First-principles data

Task: estimate the HSE12 result for a (101)-oriented surface of rutile MgF2 (slab thickness = 12.8 Å).
Answer: electron affinity 1.58 eV

Task: estimate the rMS-RPBEl result for the point defect Au_Zn in PbZnF6 [R-3, No. 148] (1 out of 4).
Answer: calculated gap between filled and empty levels 0.000 eV